Simulation summary

amorphous InGaZnO4, Zn atom (bonded to 4 O at 1.94 to 2.06 Å), defect-free, quenched sample 4 by r2SCAN with semicore states (remark: such values missed their lab check; a learned potential made the glass) → ⁶⁷Zn C_Q 19.9 MHz